First-principles data

Task: estimate the BEEF-vdW result for monoclinic HfZrPtSe3STe2 (Cm, monoclinic).
Answer: energy of formation -0.84 eV per atom